Calculated properties

Calculations on HfS2Cl2 [C2/m, No. 12] with DFT (LDA) (remark: doubtful) yield an effective mass of electrons of 1.18 m_e.
Calculations on ordered WS1.5Te0.5 [C2/m, No. 12] with DFT (LDA) yield an effective mass of electrons of 0.52 m_e.
With DFT-PBEsol, we obtain for ordered Zn0.125Cd0.875Se0.125Te0.875 [Pmm2, No. 25] an effective mass of electrons of 0.05 m_e.
With DFT-HSE06, we obtain for a 2D slab of GeO [Imm2, No. 44] (1 layer) an effective mass of electrons of 0.58 m_e.
Calculations on BiSF [Pnma] with HISS+SOC yield an effective mass of electrons of 0.66 m_e.
With N12, we obtain for ordered Si0.75Ge0.25C [Amm2, No. 38] an effective mass of electrons of 0.37 m_e.
Calculations on ReSTe [P-1, No. 2] with TASK yield an effective mass of electrons of 0.83 m_e.
With DFT-r2SCAN, we obtain for LiH3Si2O6 [Fdd2] an effective mass of electrons of 0.51 m_e.
With r²SCAN+D3(BJ), we obtain for Bi2Sb4Se4Te5 [Cm, No. 8] (remark: doubtful: the gap is so narrow that the bands may be inverted) an effective mass of electrons of 0.22 m_e.
With DFT-PBEsol, we obtain for ordered Sc0.4In0.4Ga0.2N [Immm, No. 71] an effective mass of electrons of 0.14 m_e.
Calculations on ordered Cd0.6Zn0.4S0.2Se0.8 [R3m, No. 160] with r²SCAN+D4 yield an effective mass of electrons of 0.12 m_e.
With GLLB-SC, we obtain for Pb2Cl5F [I4mm, No. 107] an effective mass of electrons of 0.45 m_e.